Calculated properties

Cr-Ir compound Cr3Ir5 [Amm2] | r2SCAN | ρλ along the worst axis 11.9 ×10⁻¹⁶ Ω m² | transport spin polarization 16 %
lanthanum bismuth antimonide La4BiSb2 [I-42d] | r2SCAN+rVV10 | ρλ along the worst axis 37.9 ×10⁻¹⁶ Ω m² | transport spin polarization 2 %
Hf4C2BiTe [P-6m2] | r2SCAN | ρλ along the worst axis 46.4 ×10⁻¹⁶ Ω m²
CaCrNiP2 [I-4m2] | r2SCAN | ρλ along the worst axis 31.7 ×10⁻¹⁶ Ω m² | transport spin polarization 95 %
Sc-Mg-Hf compound Sc2Mg2Hf [I4/mmm] | r2SCAN | ρλ along the worst axis 59.5 ×10⁻¹⁶ Ω m²
La-Cu-Ag compound La2Cu2Ag3 [C2/m] | r2SCAN | ρλ along the worst axis 24.5 ×10⁻¹⁶ Ω m²
Mg-Pt compound Mg3Pt5 [Pbam] | r2SCAN | ρλ along the worst axis 16.7 ×10⁻¹⁶ Ω m²
MnNiCu2 [P4/mmm] | r2SCAN | ρλ along the worst axis 14.0 ×10⁻¹⁶ Ω m² | transport spin polarization 60 %
UTaN2 [Pnma] | r2SCAN | ρλ along the worst axis 46.5 ×10⁻¹⁶ Ω m²
Ag-Zn-Al compound Ag5Zn4Al [P4/mmm] | r2SCAN | ρλ along the worst axis 11.8 ×10⁻¹⁶ Ω m²
FePdCu [P21/m] | r2SCAN | ρλ along the worst axis 13.9 ×10⁻¹⁶ Ω m² | transport spin polarization 72 %
Ca-Ag-Al-Sn compound Ca2Ag3AlSn4 [P-4m2] | r2SCAN | ρλ along the worst axis 213 ×10⁻¹⁶ Ω m²
La3Pd3Al8 [Immm] | r2SCAN | ρλ along the worst axis 37.7 ×10⁻¹⁶ Ω m²
Ti-Cu-Ga compound Ti2CuGa2 [P4/mbm] | r2SCAN | ρλ along the worst axis 38.4 ×10⁻¹⁶ Ω m²
Ti-Mn-Ga compound Ti2Mn3Ga [P63/mmc] | r2SCAN | ρλ along the worst axis 29.8 ×10⁻¹⁶ Ω m²
RhPtGaAl [P4mm] | r2SCAN | ρλ along the worst axis 27.3 ×10⁻¹⁶ Ω m²
Ta-V-W compound Ta4VW3 [Pmmm] | r2SCAN | ρλ along the worst axis 16.0 ×10⁻¹⁶ Ω m²
LuPt2B [P6222] | r2SCAN | ρλ along the worst axis 65.8 ×10⁻¹⁶ Ω m²
calcium manganese oxide CaMn4O8 [R-3m] | r2SCAN+U | ρλ along the worst axis 266 ×10⁻¹⁶ Ω m² | transport spin polarization -28 %
strontium nickel arsenide SrNi2As2 [P4/nmm] | r2SCAN | ρλ along the worst axis 33.7 ×10⁻¹⁶ Ω m²
β-Au7Ga2 | r2SCAN | ρλ along the worst axis 19.9 ×10⁻¹⁶ Ω m²
CuIBr [P21/c] | r2SCAN+U+rVV10 | ρλ along the worst axis 300 ×10⁻¹⁶ Ω m²
Mg-Ni compound Mg6Ni [P-1] | r2SCAN | ρλ along the worst axis 19.1 ×10⁻¹⁶ Ω m²
Pd6B [C2/c] | r2SCAN | ρλ along the worst axis 12.4 ×10⁻¹⁶ Ω m²